DFT results

the ScHfZn$_{2}$(110) surface (space group Fm-3m, #225) (6.9 Å film) was studied in r2SCAN+SOC, where its work function equals 4.15 eV.